## polar Pca2₁ ZrO2 containing Sc on 6.25% of cation sites together with compensating O-site vacancies on 1.56% of O sites, film orientation (001), biaxial strain -1%, alloy model: one Zr30Sc2O63 SQS, domain state: single, tensor axes: 1 = long axis, 3 = P direction from the fluorite reference
DFT-LDA results
remark: not checked against measurements
stiffness matrix element C44: 80 GPa
stiffness matrix element C55: 89 GPa
stiffness matrix element C66: 126 GPa

## polar orthorhombic (Pca21) ZrO2 with Gd on 6.25% of the cation sites, Ga on 6.25% of the cation sites and compensating vacancies on 3.12% of the O sites, stress-free, one quasi-random Zr28Gd2Ga2O62 cell, single domain, axis 1 the long one and 3 along the polarization as counted from fluorite
r2SCAN+rVV10 results
remark: not checked against measurements
stiffness matrix element C44: 65 GPa
stiffness matrix element C55: 39 GPa
stiffness matrix element C66: 69 GPa

## polar Pca2₁ HfO2 containing Yb on 18.8% of cation sites together with compensating O-site vacancies on 4.69% of O sites, 0 GPa, Hf26Yb6O61 quasirandom supercell, single configuration, single domain, 1-axis on the long axis, 3-axis on the polarization vector as defined from cubic fluorite
DFT (PBEsol) results
remark: not checked against measurements; the polar phase is strongly distorted; a more distorted form of the stress-free polar phase is lower
stiffness matrix element C44: 59 GPa
stiffness matrix element C55: 54 GPa
stiffness matrix element C66: 82 GPa

## polar Pca2₁ HfO2 containing La on 6.25% of cation sites together with compensating O-site vacancies on 1.56% of O sites, film orientation (001), biaxial strain -2%, alloy model: one Hf30La2O63 SQS, domain state: single, tensor axes: 1 = long axis, 3 = P direction from the fluorite reference
DFT (PBEsol) results
remark: not checked against measurements
stiffness matrix element C44: 88 GPa
stiffness matrix element C55: 89 GPa
stiffness matrix element C66: 128 GPa

## polar orthorhombic HfO2 (Pca2₁) with N on 3.12% of anion sites, charge-compensated by vacancies on 1.56% of O sites, single-domain (001)-oriented film, +2% biaxial strain, Hf32O61N2 supercell, axis 1 along the long axis, axis 3 along the polarization referenced to fluorite
DFT-LDA results
remark: not checked against measurements
stiffness matrix element C44: 87 GPa
stiffness matrix element C55: 84 GPa
stiffness matrix element C66: 115 GPa

## polar orthorhombic (Pca21) Hf0.5Zr0.5O2 with Y on 6.25% of the cation sites, Ga on 6.25% of the cation sites and compensating vacancies on 3.12% of the O sites, stress-free, one quasi-random Hf14Zr14Y2Ga2O62 cell, single domain, axis 1 the long one and 3 along the polarization as counted from fluorite
DFT-LDA results
remark: not checked against measurements
stiffness matrix element C44: 73 GPa
stiffness matrix element C55: 54 GPa
stiffness matrix element C66: 101 GPa

## polar o-Hf0.5Zr0.5O2 with 6.25% of the cations replaced by Sn, 0 GPa, Hf15Zr15Sn2O64 quasirandom supercell, single configuration, single domain, 1-axis on the long axis, 3-axis on the polarization vector as defined from cubic fluorite
DFT-LDA results
remark: not checked against measurements
stiffness matrix element C44: 91 GPa
stiffness matrix element C55: 92 GPa
stiffness matrix element C66: 134 GPa

## HfO2 (polar orthorhombic, No. 29) doped with Gd on 6.25% of cation sites and F on 3.12% of anion sites, 0 GPa, Hf30Gd2O62F2 quasirandom supercell, single configuration, single domain, 1-axis on the long axis, 3-axis on the polarization vector as defined from cubic fluorite
DFT-LDA results
remark: not checked against measurements
stiffness matrix element C44: 90 GPa
stiffness matrix element C55: 94 GPa
stiffness matrix element C66: 133 GPa

## HfO2 in the polar orthorhombic Pca2_1 structure with La replacing 6.25% and Si replacing 3.12% of the cations, charge-balanced by vacancies on 1.56% of the O sites, 0 GPa, Hf29La2SiO63 quasirandom supercell, single configuration, single domain, 1-axis on the long axis, 3-axis on the polarization vector as defined from cubic fluorite
r2SCAN meta-GGA results
remark: not checked against measurements; a more distorted form of the stress-free polar phase is lower
stiffness matrix element C44: 83 GPa
stiffness matrix element C55: 69 GPa
stiffness matrix element C66: 106 GPa

## polar orthorhombic (Pca21) Hf0.5Zr0.5O2, film orientation (011), biaxial strain +2%, alloy model: one Hf16Zr16O64 SQS, domain state: single, tensor axes: 1 = long axis, 3 = P direction from the fluorite reference
r2SCAN meta-GGA results
remark: not checked against measurements
stiffness matrix element C44: 87 GPa
stiffness matrix element C55: 65 GPa
stiffness matrix element C66: 111 GPa

## polar Pca2₁ ZrO2 containing La on 6.25% of cation sites together with compensating O-site vacancies on 1.56% of O sites, film orientation (001), biaxial strain +1%, alloy model: one Zr30La2O63 SQS, domain state: single, tensor axes: 1 = long axis, 3 = P direction from the fluorite reference
DFT (PBEsol) results
remark: not checked against measurements
stiffness matrix element C44: 75 GPa
stiffness matrix element C55: 64 GPa
stiffness matrix element C66: 92 GPa

## polar orthorhombic (Pca21) ZrO2, (111) film, equibiaxial strain -3%, single domain, long axis labelled 1, polarization axis labelled 3 with its sense taken from the fluorite parent
DFT-LDA results
remark: not checked against measurements
stiffness matrix element C44: 91 GPa
stiffness matrix element C55: 105 GPa
stiffness matrix element C66: 143 GPa

## HfO2 in the polar orthorhombic Pca2_1 structure with Gd replacing 3.12% and Sc replacing 3.12% of the cations, charge-balanced by vacancies on 1.56% of the O sites, 0 GPa, Hf30GdScO63 quasirandom supercell, single configuration, single domain, 1-axis on the long axis, 3-axis on the polarization vector as defined from cubic fluorite
r2SCAN+rVV10 results
remark: not checked against measurements
stiffness matrix element C44: 91 GPa
stiffness matrix element C55: 89 GPa
stiffness matrix element C66: 127 GPa

## polar Pca2₁ HfO2 containing Eu on 12.5% of cation sites together with compensating O-site vacancies on 3.12% of O sites, 0 GPa, Hf28Eu4O62 quasirandom supercell, single configuration, single domain, 1-axis on the long axis, 3-axis on the polarization vector as defined from cubic fluorite
DFT (PBEsol) results
remark: not checked against measurements
stiffness matrix element C44: 74 GPa
stiffness matrix element C55: 53 GPa
stiffness matrix element C66: 99 GPa

## polar Pca2₁ Hf0.5Zr0.5O2 containing Y on 12.5% of cation sites together with compensating O-site vacancies on 3.12% of O sites, film orientation (001), biaxial strain 0%, alloy model: one Hf14Zr14Y4O62 SQS, domain state: single, tensor axes: 1 = long axis, 3 = P direction from the fluorite reference
r2SCAN meta-GGA results
remark: not checked against measurements
stiffness matrix element C44: 75 GPa
stiffness matrix element C55: 60 GPa
stiffness matrix element C66: 98 GPa

## polar Pca2₁ HfO2 containing Ca on 3.12% of cation sites together with compensating O-site vacancies on 1.56% of O sites, film orientation (111), biaxial strain +3%, alloy model: one Hf31CaO63 SQS, domain state: single, tensor axes: 1 = long axis, 3 = P direction from the fluorite reference
DFT (PBEsol) results
remark: not checked against measurements
stiffness matrix element C44: 65 GPa
stiffness matrix element C55: 39 GPa
stiffness matrix element C66: 81 GPa

## Hf0.5Zr0.5O2 (polar orthorhombic, No. 29) doped with Gd on 6.25% of cation sites and F on 3.12% of anion sites, 0 GPa, Hf15Zr15Gd2O62F2 quasirandom supercell, single configuration, single domain, 1-axis on the long axis, 3-axis on the polarization vector as defined from cubic fluorite
r2SCAN meta-GGA results
remark: not checked against measurements
stiffness matrix element C44: 87 GPa
stiffness matrix element C55: 82 GPa
stiffness matrix element C66: 119 GPa

## ZrO2 in the polar orthorhombic Pca2_1 structure with Al replacing 6.25% and Ce replacing 3.12% of the cations, charge-balanced by vacancies on 1.56% of the O sites, 0 GPa, Zr29Al2CeO63 quasirandom supercell, single configuration, single domain, 1-axis on the long axis, 3-axis on the polarization vector as defined from cubic fluorite
r2SCAN+rVV10 results
remark: not checked against measurements
stiffness matrix element C44: 78 GPa
stiffness matrix element C55: 64 GPa
stiffness matrix element C66: 103 GPa

## polar Pca2₁ ZrO2 containing Mg on 6.25% of cation sites together with compensating O-site vacancies on 3.12% of O sites, 0 GPa, Zr30Mg2O62 quasirandom supercell, single configuration, single domain, 1-axis on the long axis, 3-axis on the polarization vector as defined from cubic fluorite
r2SCAN+rVV10 results
remark: not checked against measurements
stiffness matrix element C44: 64 GPa
stiffness matrix element C55: 66 GPa
stiffness matrix element C66: 90 GPa

## ZrO2 in the polar orthorhombic Pca2_1 structure with Gd replacing 6.25% and Ce replacing 3.12% of the cations, charge-balanced by vacancies on 1.56% of the O sites, 0 GPa, Zr29Gd2CeO63 quasirandom supercell, single configuration, single domain, 1-axis on the long axis, 3-axis on the polarization vector as defined from cubic fluorite
r2SCAN meta-GGA results
remark: not checked against measurements
stiffness matrix element C44: 77 GPa
stiffness matrix element C55: 69 GPa
stiffness matrix element C66: 100 GPa

## polar orthorhombic (Pca21) Hf0.5Zr0.5O2 with Ce on 6.25% of the cation sites, (111) film at 0% biaxial strain, one quasi-random Hf15Zr15Ce2O64 cell, single domain, axis 1 the long one and 3 along the polarization as counted from fluorite
DFT-LDA results
remark: not checked against measurements
stiffness matrix element C44: 88 GPa
stiffness matrix element C55: 91 GPa
stiffness matrix element C66: 129 GPa

## polar orthorhombic (Pca21) HfO2 with Mg on 3.12% of the cation sites and compensating vacancies on 1.56% of the O sites, (111) film at +1% biaxial strain, one quasi-random Hf31MgO63 cell, single domain, axis 1 the long one and 3 along the polarization as counted from fluorite
r2SCAN meta-GGA results
remark: not checked against measurements
stiffness matrix element C44: 86 GPa
stiffness matrix element C55: 74 GPa
stiffness matrix element C66: 116 GPa

## polar Pca2₁ HfO2 containing Gd on 6.25% of cation sites together with compensating O-site vacancies on 1.56% of O sites, film orientation (111), biaxial strain -1%, alloy model: one Hf30Gd2O63 SQS, domain state: single, tensor axes: 1 = long axis, 3 = P direction from the fluorite reference
r2SCAN+rVV10 results
remark: not checked against measurements
stiffness matrix element C44: 93 GPa
stiffness matrix element C55: 90 GPa
stiffness matrix element C66: 129 GPa

## polar Pca2₁ ZrO2 containing In on 12.5% of cation sites together with compensating O-site vacancies on 3.12% of O sites, 0 GPa, Zr28In4O62 quasirandom supercell, single configuration, single domain, 1-axis on the long axis, 3-axis on the polarization vector as defined from cubic fluorite
r2SCAN+rVV10 results
remark: not checked against measurements
stiffness matrix element C44: 74 GPa
stiffness matrix element C55: 62 GPa
stiffness matrix element C66: 99 GPa

## polar Pca2₁ ZrO2 containing Ca on 3.12% of cation sites together with compensating O-site vacancies on 1.56% of O sites, film orientation (111), biaxial strain -1%, alloy model: one Zr31CaO63 SQS, domain state: single, tensor axes: 1 = long axis, 3 = P direction from the fluorite reference
r2SCAN meta-GGA results
remark: not checked against measurements
stiffness matrix element C44: 83 GPa
stiffness matrix element C55: 80 GPa
stiffness matrix element C66: 114 GPa

## polar Pca2₁ HfO2 containing Sc on 6.25% of cation sites together with compensating O-site vacancies on 1.56% of O sites, film orientation (001), biaxial strain -3%, alloy model: one Hf30Sc2O63 SQS, domain state: single, tensor axes: 1 = long axis, 3 = P direction from the fluorite reference
DFT-LDA results
remark: not checked against measurements
stiffness matrix element C44: 91 GPa
stiffness matrix element C55: 107 GPa
stiffness matrix element C66: 151 GPa

## polar o-HfO2 with 50% of the cations replaced by Zr, 0 GPa, Hf16Zr16O64 quasirandom supercell, single configuration, single domain, 1-axis on the long axis, 3-axis on the polarization vector as defined from cubic fluorite
HSE06 hybrid DFT results
remark: not checked against measurements
stiffness matrix element C44: 95 GPa
stiffness matrix element C55: 88 GPa
stiffness matrix element C66: 130 GPa

## ZrO2 (polar orthorhombic, No. 29) doped with La on 6.25% of cation sites and H on 3.12% of anion sites, 0 GPa, Zr30La2O62H2 quasirandom supercell, single configuration, single domain, 1-axis on the long axis, 3-axis on the polarization vector as defined from cubic fluorite
r2SCAN meta-GGA results
remark: not checked against measurements
stiffness matrix element C44: 83 GPa
stiffness matrix element C55: 75 GPa
stiffness matrix element C66: 108 GPa

## polar Pca2₁ Hf0.5Zr0.5O2 containing Ni on 9.38% of cation sites together with compensating O-site vacancies on 4.69% of O sites, 0 GPa, Zr15Hf14Ni3O61 quasirandom supercell, single configuration, single domain, 1-axis on the long axis, 3-axis on the polarization vector as defined from cubic fluorite
HSE06 hybrid DFT results
remark: not checked against measurements
stiffness matrix element C44: 65 GPa
stiffness matrix element C55: 65 GPa
stiffness matrix element C66: 81 GPa

## Pca21-phase Hf0.5Zr0.5O2 with scandium on 6.25% of its cation sites, 1.56% of its O sites vacant to compensate and a further 3.12% vacant without compensation, 0 GPa, Hf15Zr15Sc2O61 quasirandom supercell, single configuration, single domain, 1-axis on the long axis, 3-axis on the polarization vector as defined from cubic fluorite
HSE06 hybrid DFT results
remark: not checked against measurements
stiffness matrix element C44: 85 GPa
stiffness matrix element C55: 77 GPa
stiffness matrix element C66: 113 GPa

## polar Pca2₁ Hf0.5Zr0.5O2 containing Ca on 3.12% of cation sites together with compensating O-site vacancies on 1.56% of O sites, film orientation (111), biaxial strain +2%, alloy model: one Zr16Hf15CaO63 SQS, domain state: single, tensor axes: 1 = long axis, 3 = P direction from the fluorite reference
DFT (PBEsol) results
remark: not checked against measurements
stiffness matrix element C44: 73 GPa
stiffness matrix element C55: 62 GPa
stiffness matrix element C66: 96 GPa

## polar Pca2₁ ZrO2 containing Ni on 9.38% of cation sites together with compensating O-site vacancies on 4.69% of O sites, 0 GPa, Zr29Ni3O61 quasirandom supercell, single configuration, single domain, 1-axis on the long axis, 3-axis on the polarization vector as defined from cubic fluorite
HSE06 hybrid DFT results
remark: not checked against measurements
stiffness matrix element C44: 61 GPa
stiffness matrix element C55: 58 GPa
stiffness matrix element C66: 77 GPa